Simulation summary

r²SCAN-D4/SMD//B3LYP-D4 predicts that W–O bond cleavage in WO2(OH)-OWO2OH (a cluster model of WO3) by HF2⁻ in aqueous solution (1 further explicit water, [etchant] = 1 M, path with the metal binding the incoming group first) (remark: this method missed its lab check; includes the metal's uptake of water; the metal may hold too few waters; with so few waters the separated reactants lie too high, so the etchant seems too reactive; forms with a further bridge, which can be much lower, were left out) has a G(reactant complex) − G(separated reactants) at 25 °C of -28.8 kJ mol⁻¹, a Gibbs free energy at 25 °C of intermediate Int1 (after the metal binds a new ligand other than water, before bond cleavage) referenced to the infinitely separated reactants of -69.4 kJ mol⁻¹, a Gibbs free energy of TS2 (W–F bond formation with H transfer) relative to the separated reactants at 25 °C of -42.8 kJ mol⁻¹, a relative Gibbs energy ΔG of INT2 (bond uncleaved, incoming non-water group bound to the metal, 25 °C, separated reactants as zero) of -89.3 kJ mol⁻¹, a Gibbs energy ΔG of the W–O bond-breaking transition state TS3 at 25 °C referenced to infinitely separated reactants of -57.0 kJ mol⁻¹ and a Gibbs free energy change from the separated reactants to the product complex at 25 °C of -73.2 kJ mol⁻¹.
TASK on r²SCAN geometries gives InSb (space group F-43m) doped with 2.3×10²⁰ cm⁻³ Se occupying 1.56% of the Sb sublattice (neutral dopants in a periodic supercell, lattice constants fixed at the undoped r2SCAN+rVV10 values, without SOC) (remark: the same calculation in HSE06 missed its lab check; the sampled k-points may miss some valleys) an upward shift of the absorption onset energy (pristine host, same electron density, uniform neutralising background) of 0.956 eV, an optical effective mass of the undoped host with the same number of electrons added in a jellium background of 0.175 m0 and an unscreened plasma frequency of the undoped host with the same number of electrons in a jellium background of 1.33 eV.
r2SCAN meta-GGA gives Ba/Nb co-substituted Pca2₁ Hf0.5Zr0.5O2 (Ba on 6.25% of cation sites, Nb on 12.5% of cation sites) (stress-free boundary conditions, one quasirandom Hf13Zr13Nb4Ba2O64 simulation cell, whole-cell polarization switching that swaps polar and spacer layers) (remark: the same calculation in r2SCAN+rVV10 missed its lab check; another path to the same state is lower; real films switch at far lower fields) a forward intrinsic coercive field (maximum-slope estimate from the switching path) of 7.9 MV/cm and an Ec (intrinsic, max. path slope, backward) of 6.8 MV/cm.
HISS gives Na incorporated on the Al sublattice (Na_Al) in alpha-Al2O3 (R-3c, rhombohedral) (total spin moment of 2 μB in the +2 charge state and 3 μB in the +1 charge state, with a metastable structure in the +1 charge state) (remark: the spin is unsure; a lower electronic state was found; the carrier changes its orbital on the way; from an extrapolated curve; such barriers missed their lab check, and real ones can be far lower) an Eb,n (classical, CC diagram, q = +2 before capture) of 0.50 eV, an Eb (Marcus), electron capture, q = +2 of 0.25 eV, a classical barrier for hole capture at charge state +1 (configuration-coordinate diagram) of 0.87 eV and a nonradiative hole capture barrier in the Marcus approximation, charge state +1 before capture of 1.02 eV.
r2SCAN meta-GGA gives Pd diffusion via vacancies in hexagonal NbN (P-6m2, hexagonal) (substituting for Nb, as a complex with a vacant Nb site) a palladium Bader net charge in the minimum-energy state of 0.10 e, a magnetic moment of Pd in the lowest-energy state of 0 Bohr magnetons, a ground-state relaxation volume of -4.1 Å³, a d_min(Pd-N) in the lowest-energy configuration of 2.36 Å and a d_min(Pd-Nb) in the lowest-energy configuration of 2.80 Å.
LC-ωPBE-D3(BJ)/SMD//B3LYP-D4 gives aqueous-phase rupture of the Si–O linkage by the HF2⁻ ion in titanium silicate modeled as the cluster SiF3-OTi(OH)3 (microsolvated by 3 extra waters, 1 mol/L etchant, associative route) (remark: this method missed its lab check; the metal has fewer neighbors than in many solids, so may react far more easily than its film; the metal may hold too few waters; forms with a further bridge, which can be much lower, were left out) an overall free-energy barrier ΔG‡ (25 °C, largest climb from the reactants or any earlier minimum) of 57.0 kJ mol⁻¹ and a log₁₀(k_TST/s⁻¹) per bond (25 °C, [etchant] = 1 M) of 2.8.
rev-vdW-DF2//r²SCAN+rVV10 gives the etch step H2O2(g) → H2O (near the surface, with no covalent bond to it) + O (on the site's neighbour Si and a further C), with the surface's Si-C parted (the first reaction of H2O2 near the C-Si back bond of (*Si)3CH) on (000-1)-oriented 4H-SiC in which every outermost carbon atom carries one hydrogen atom (0.98 nm² supercell) (remark: r2SCAN+rVV10 missed its lab check on barriers; a structure isn't fully relaxed; another bond may react more easily; on the hexagonally stacked one of this polytype's two terraces) an activation energy Ea with respect to the adsorbed reactant state of 1.50 eV, a barrier height relative to the separated reactants of 1.29 eV, a reverse activation barrier of 3.30 eV and an overall reaction barrier, taken as the greatest climb from any state to one after it of 1.50 eV.
r²SCAN+rVV10 gives the reaction O-SiMe(NMe2)2* + H2O → O-SiMe(NMe2)(OH)* + HNMe2 (co-reactant's ligand exchange; following O-H* + SiMe(NMe2)3 → O-SiMe(NMe2)2* + HNMe2; the grafted Si is bonded to one O of the surface) on OH-terminated α-cristobalite SiO2(101) with 4.9 OH nm⁻² as single silanols (1.63 nm² surface cell) a length of the newly formed Si–O bond in the product of 1.69 Å and a length of the newly formed H–O bond in the product of 0.97 Å.